First-principles data

glassy InGaZnO4, In atom (with a share of the trapped electrons; neighbours O at 2.16, 2.23, 2.32 and 2.39 Å; nearest metal Ga at 3.30 Å; 3.45 Å from the defect) at interstitial H (charge -1; as a hydroxyl; nearest metals Ga at 2.4 Å, Ga at 2.5 Å, Ga at 2.7 Å, In at 2.8 Å and Ga at 2.9 Å) / LAK on r²SCAN geometries (remark: such values missed their lab check, which had only other elements; a learned potential made the glass; it may ionize in a larger cell; metals trap two of the electrons, and in HSE06 such forms are almost never as stable as charge +1) / ¹¹⁵In quadrupolar coupling constant C_Q: -226 MHz / ηQ: 0.19